Simulation summary

- elemental silicon (Si) (Fd-3m, #227), Cu interstitial at the perfect screw dislocation, Burgers vector 1/2⟨110⟩, line along ⟨110⟩, core structure: glide set, reconstructed with a double period, one defect per 15.4 Å of line: HSE06 on r²SCAN geometries (remark: the same calculation in r2SCAN missed its lab check; the clean core has a lower form, which was corrected for) defect–dislocation binding energy for q = +1, positive for attraction 0.55 eV, defect–dislocation binding energy for q = 0, positive for attraction 0.83 eV
- GaAs (F-43m), interstitial Ni at the As core of the 90° Shockley partial, Burgers vector 1/6⟨112⟩, line along ⟨110⟩, glide plane (111), core structure: glide set, with the double-period reconstruction, one defect per 16.0 Å of line: DFT (r2SCAN) (remark: this method missed its lab check in Si; includes the potential of a charged line, which depends on the cell) defect–dislocation binding energy at midgap E_F, q = -1 at the core and q = 0 in the bulk, positive for attraction 1.13 eV
- carborundum (SiC) (P63mc, #186), hydrogen interstitial at the 90-degree C-core basal-plane Shockley partial, 4H polytype, Burgers vector 1/3⟨1-100⟩, line along ⟨11-20⟩, glide plane (0001), core structure: glide set, with the single-period reconstruction, one defect per 12.3 Å of line: HSE06 on r²SCAN geometries (remark: the same calculation in r2SCAN missed its lab check in Si; the clean core has a lower form, which was corrected for) binding energy to the dislocation (positive = attractive) at a Fermi level 0.51 eV above the VBM 0.86 eV, binding energy to the dislocation (positive = attractive) at a Fermi level 2.61 eV above the VBM 1.87 eV